Calculated properties

| compound | space group | system | method | remark | result | lab value |
|---|---|---|---|---|---|---|
| rock-salt PbTe | Fm3̄m | thallium on the lead site (Tl_Pb) | DD-RSH-CAM | further charges may be stable | trap level Et − Ev (0/−1) 0.00 eV; trap depth Ec − Et (0/−1) 0.93 eV | - |
| orthorhombic CaSiN₂ | - | native nitrogen interstitial (Nᵢ) | r2SCAN with HSE06 band edges | further charges may be stable | trap level Et − Ev (+3/+1) 0.54 eV | - |
| diamond-cubic Ge | Fd-3m | Cr on Ge's site | HSE06 hybrid DFT | further charges may be stable | trap level Et − Ev (0/−1) 0.26 eV; trap depth Ec − Et (0/−1) 0.50 eV | Ge (Fd-3m): defect level above the valence band = 0.048 eV (single crystal, for Cr, substitutional, acceptor 0/-, corrected for Poole-Frenkel effect, DLTS), defect level above the valence band = 0.12 eV (for Cr, 300 K, acceptor) |
| Zr₂HfCa₃N₆ | C2/m | vacancy on the calcium sublattice (V_Ca), position 2a, x/a = 0, y/b = 0, z/c = 0 | HSE06 hybrid DFT | - | trap level Et − Ev (+2/−2) 0.11 eV; trap depth Ec − Et (+2/−2) 1.31 eV | - |
| alpha-Li₃BO₃ | - | cobalt on the lithium site (Co_Li), 4e Wyckoff site, (x, y, z) = (0.01, 0.23, 0.48) | r2SCAN with HSE06 band edges | - | trap level Et − Ev (+2/+1) 0.80 eV | - |
| arsenopyrite-type RhP₂ | P2₁/c | oxygen on the phosphorus site (O_P), 4e Wyckoff site, (x, y, z) = (0.34, 0.62, 0.13) | HSE06 hybrid DFT | further charges may be stable | trap level Et − Ev (+1/0) 0.38 eV; trap depth Ec − Et (+1/0) 0.44 eV | - |
| pyrochlore Y₂Ge₂O₇ | - | antimony on the germanium site (Sb_Ge) | DD-RSH-CAM | - | trap level Et − Ev (+1/−1) 5.81 eV; trap depth Ec − Et (+1/−1) 0.75 eV | - |
| Cu6Zn3Sn3Se4S8 | Cm | F on S's site, site 4b at 0.21 0.24 0.93 | HSE06 hybrid DFT | - | trap level Et − Ev (+1/−1) 0.61 eV; trap depth Ec − Et (+1/−1) 0.31 eV | - |
| ordered GaSb₀.₅P₀.₅ | I4̄2d | oxygen on the antimony site (O_Sb) | DD-RSH-CAM | - | trap level Et − Ev (+1/−1) 0.71 eV; trap depth Ec − Et (+1/−1) 0.92 eV | - |
| AlGeO3 | P-31m | C on O's site | r2SCAN with HSE06 band edges | - | trap level Et − Ev (+4/+2) 0.13 eV | - |
| natrotantite (Ta₄Na₂O₁₁) | - | tungsten on the tantalum site (W_Ta), on the 6b lattice site at 0, 0, 0 | r2SCAN with HSE06 band edges | - | trap level Et − Ev (+1/0) 4.07 eV; trap depth Ec − Et (+1/0) 0.95 eV; trap level Et − Ev (0/−1) 4.28 eV; trap depth Ec − Et (0/−1) 0.73 eV; trap level Et − Ev (−1/−2) 4.58 eV; trap depth Ec − Et (−1/−2) 0.43 eV | - |
| AuLiF₄ | C2/c | vacancy on the fluorine sublattice (V_F), 8f lattice site located at 0.13, 0.34, 0.18 | DD-RSH-CAM | - | trap level Et − Ev (0/−1) 6.17 eV; trap depth Ec − Et (0/−1) 1.86 eV | - |
| WO₃ | P4̄2₁m | fluorine on the oxygen site (F_O), 4e Wyckoff site, (x, y, z) = (0.24, 0.74, 0.51) | r2SCAN with HSE06 band edges | further charges may be stable; The perfect crystal gains by a distortion that a defect or a carrier set off in another calculation, so it is probably unstable at 0 K, and these numbers are for the undistorted form; Its formation energy is below zero at every Fermi level, so either the crystal takes up this defect in bulk, or a competing phase that would limit it isn't listed | trap level Et − Ev (+1/0) 2.47 eV | - |
| ordered In₀.₇₅Al₀.₂₅Sb | I4̄2m | antimony on the aluminum site (Sb_Al) | HSE06 hybrid DFT | - | trap level Et − Ev (+2/+1) 0.44 eV; trap depth Ec − Et (+2/+1) 0.39 eV; trap level Et − Ev (+1/0) 0.83 eV; trap depth Ec − Et (+1/0) 0.00 eV | - |
| AlAs | - | native aluminum interstitial (Alᵢ) | HSE06 hybrid DFT | - | trap level Et − Ev (+3/+1) 0.88 eV; trap depth Ec − Et (+3/+1) 1.22 eV | - |
| amorphous hafnium-oxygen (33.3 at.% Hf and 66.7 at.% O) | - | copper on the hafnium site (Cu_Hf), average over sites | r2SCAN meta-GGA | the same calculation in HSE06 failed its lab check; a learned potential made the glass | trap level Et − Ev (−1/−2) 1.25 eV; trap level Et − Ev (−2/−3) 2.77 eV | - |
| Na2PtSe2 | Cmc21 | Ca on Na's site, site 4a at 0 0.06 0 | HSE06 hybrid DFT | further charges may be stable | trap level Et − Ev (+1/−1) 1.67 eV; trap depth Ec − Et (+1/−1) 0.16 eV | - |
| CuGa2AsTe2 | I-4m2 | F on Te's site | HSE06 hybrid DFT | - | trap level Et − Ev (+1/−1) 0.60 eV; trap depth Ec − Et (+1/−1) 0.34 eV | - |
| BaY2Si2O7F2 | P-1 | La on Ba's site | r2SCAN with HSE06 band edges | - | trap level Et − Ev (+1/0) 5.55 eV; trap depth Ec − Et (+1/0) 1.38 eV; trap level Et − Ev (0/−1) 6.22 eV; trap depth Ec − Et (0/−1) 0.71 eV; trap level Et − Ev (−1/−2) 6.28 eV; trap depth Ec − Et (−1/−2) 0.65 eV | - |
| Cu₃PSe₄ | I4̄2m | hydrogen interstitial defect (Hᵢ) | HSE06 hybrid DFT | - | trap level Et − Ev (+1/−1) 0.48 eV; trap depth Ec − Et (+1/−1) 0.47 eV | - |
| RhNbGe | F4̄3m | vacancy on the germanium sublattice (V_Ge) | DD-RSH-CAM | further charges may be stable | trap level Et − Ev (+2/+1) 0.49 eV; trap depth Ec − Et (+2/+1) 0.57 eV; trap level Et − Ev (+1/0) 0.65 eV; trap depth Ec − Et (+1/0) 0.42 eV; trap level Et − Ev (0/−1) 0.87 eV; trap depth Ec − Et (0/−1) 0.19 eV | - |
| α-V2O5 | Pmmn | interstitial V | r2SCAN+rVV10 with HSE06 band edges | - | trap level Et − Ev (+5/+3) 1.57 eV; trap depth Ec − Et (+5/+3) 1.69 eV | - |
| SnCdCu₂Se₃S | Cm | vacancy on the cadmium sublattice (V_Cd) | HSE06 hybrid DFT | further charges may be stable | trap level Et − Ev (0/−2) 0.17 eV; trap depth Ec − Et (0/−2) 0.56 eV | - |
| SnZnSbAs | Cc | vacancy on the antimony sublattice (V_Sb) | HSE06 hybrid DFT | - | trap level Et − Ev (0/−1) 0.18 eV; trap depth Ec − Et (0/−1) 0.34 eV | - |